Simulation summary

harmonic transition-state theory on RPBE//rev-vdW-DF2 run on reaction SiH2CH3* → CH3* + SiH2* on Ni-terminated δ-Ni2Si(100) (axes b < a < c) finished: log10 of the forward rate coefficient in s⁻¹ at 200 °C = 0.9, log10 of the forward rate coefficient in s⁻¹ at 300 °C = 2.9, log10 of the forward rate coefficient in s⁻¹ at 400 °C = 4.3, log10 of the site-normalized backward rate constant in s⁻¹ at unit coverages, 300 °C = 11.1
harmonic transition-state theory on optB88-vdW//rev-vdW-DF2 run on Si2H6(ads) → 2 SiH3(ads) on Mo(110) with 10.7 preadsorbed O atoms per nm², surface cell area 1.12 nm² (remark: the same calculation in rev-vdW-DF2 missed its lab check on clean surfaces' barriers; the layer rearranges into a higher form than its reference, and a lower one may exist; an adsorbate has partly split; an adsorbed state may be short-lived; it may split as it lands; the layer has a lower arrangement that the search missed) finished: log10 of the forward rate coefficient in s⁻¹ at 200 °C = 7.0, log10 of the forward rate coefficient in s⁻¹ at 300 °C = 8.1, log10 of the forward rate coefficient in s⁻¹ at 400 °C = 8.8
harmonic transition-state theory on rev-vdW-DF2 run on surface reaction SiH3CH3_ads → CH3_ads + SiH3_ads on CoSi2(111), Si termination (remark: this method missed its lab check on barriers) finished: log10 of the forward rate coefficient in s⁻¹ at 200 °C = -6.2, log10 of the forward rate coefficient in s⁻¹ at 300 °C = -3.1, log10 of the forward rate coefficient in s⁻¹ at 400 °C = -0.9, log10 of the site-normalized backward rate constant in s⁻¹ at unit coverages, 300 °C = -8.1, log10 of the reaction probability per gas-surface collision at 300 °C = -15.6
harmonic transition-state theory on r2SCAN+rVV10//rev-vdW-DF2 run on reaction Ru(C6H6)(chd)* → Ru(cyclo[CCHCHCHCHCH])(chd)* + H* on Ru(0001), chd: 1,3-cyclohexadiene (remark: the same calculation in rev-vdW-DF2 missed its lab check on barriers) finished: log10 of the forward rate coefficient in s⁻¹ at 200 °C = 6.2, log10 of the forward rate coefficient in s⁻¹ at 300 °C = 7.4, log10 of the forward rate coefficient in s⁻¹ at 400 °C = 8.2, log10 of the site-normalized backward rate constant in s⁻¹ at unit coverages, 300 °C = -15.8, log10 of the reaction probability per gas-surface collision at 300 °C = 0.0
harmonic transition-state theory on rev-vdW-DF2 run on surface reaction IrH(CO)3(ads) + H(ads) → Ir(CO)3(ads) + H2(ads) on Al/Ir-terminated IrAl(110) (remark: this method missed its lab check on barriers; only an estimate, as no saddle converged) finished: log10 of the forward rate constant in s⁻¹ at 200 °C, per site at unit coverages = -0.7, log10 of the forward rate constant in s⁻¹ at 300 °C, per site at unit coverages = 1.7, log10 of the forward rate constant in s⁻¹ at 400 °C, per site at unit coverages = 3.3, log10 of the site-normalized backward rate constant in s⁻¹ at unit coverages, 300 °C = 4.7
harmonic transition-state theory on RPBE//rev-vdW-DF2 run on CH2CHCH_ad → CH2CHC_ad + H_ad on PtSi (011) (Si-terminated, axes b < a < c) finished: log10 of the forward rate coefficient in s⁻¹ at 200 °C = -11.2, log10 of the forward rate coefficient in s⁻¹ at 300 °C = -7.0, log10 of the forward rate coefficient in s⁻¹ at 400 °C = -4.0, log10 of the site-normalized backward rate constant in s⁻¹ at unit coverages, 300 °C = 2.6
harmonic transition-state theory on rev-vdW-DF2 run on F atom transfer from adsorbed SiH3F to the Si-terminated Mo5Si3(110) surface, leaving SiH3* (remark: this method missed its lab check on barriers; it probably has a faster way to split) finished: log10 of the forward rate coefficient in s⁻¹ at 200 °C = 0.2, log10 of the forward rate coefficient in s⁻¹ at 300 °C = 2.4, log10 of the forward rate coefficient in s⁻¹ at 400 °C = 3.9, log10 of the site-normalized backward rate constant in s⁻¹ at unit coverages, 300 °C = 1.3, log10 of the reaction probability per gas-surface collision at 300 °C = -3.4
harmonic transition-state theory on r2SCAN+rVV10//rev-vdW-DF2 run on elementary step CH3C(CH2)(CH3)NH2* + * → CH3C(CH)(CH3)NH2* + H* on Ni(111) (remark: the same calculation in rev-vdW-DF2 missed its lab check on barriers) finished: log10 of the forward rate coefficient in s⁻¹ at 200 °C = 9.1, log10 of the forward rate coefficient in s⁻¹ at 300 °C = 9.9, log10 of the forward rate coefficient in s⁻¹ at 400 °C = 10.4, log10 of the site-normalized backward rate constant in s⁻¹ at unit coverages, 300 °C = 7.0
harmonic transition-state theory on optB88-vdW//rev-vdW-DF2 run on elementary step AlHCl* + * → AlH* + Cl* on W(110) (remark: the same calculation in rev-vdW-DF2 missed its lab check on barriers) finished: log10 of the forward rate coefficient in s⁻¹ at 200 °C = 6.8, log10 of the forward rate coefficient in s⁻¹ at 300 °C = 7.7, log10 of the forward rate coefficient in s⁻¹ at 400 °C = 8.4, log10 of the site-normalized backward rate constant in s⁻¹ at unit coverages, 300 °C = 9.0
harmonic transition-state theory on optB88-vdW//rev-vdW-DF2 run on C–F bond scission of adsorbed CF to C* and F* on Rh(211) (remark: the same calculation in rev-vdW-DF2 missed its lab check on barriers) finished: log10 of the forward rate coefficient in s⁻¹ at 200 °C = 5.7, log10 of the forward rate coefficient in s⁻¹ at 300 °C = 7.0, log10 of the forward rate coefficient in s⁻¹ at 400 °C = 8.0, log10 of the site-normalized backward rate constant in s⁻¹ at unit coverages, 300 °C = 1.5
harmonic transition-state theory on r2SCAN+rVV10//rev-vdW-DF2 run on B–O bond cleavage in adsorbed BO, leaving B* and O*, on NbSi2(10-12) with Si termination (remark: the same calculation in rev-vdW-DF2 missed its lab check on barriers) finished: log10 of the forward rate coefficient in s⁻¹ at 200 °C = 5.2, log10 of the forward rate coefficient in s⁻¹ at 300 °C = 6.5, log10 of the forward rate coefficient in s⁻¹ at 400 °C = 7.4
harmonic transition-state theory on RPBE//rev-vdW-DF2 run on the reaction Ni(CO)* → Ni* + CO* on Ni/Si-terminated NiSi(111) finished: log10 of the forward rate coefficient in s⁻¹ at 200 °C = -2.1, log10 of the forward rate coefficient in s⁻¹ at 300 °C = 0.5, log10 of the forward rate coefficient in s⁻¹ at 400 °C = 2.3, log10 of the site-normalized backward rate constant in s⁻¹ at unit coverages, 300 °C = 8.2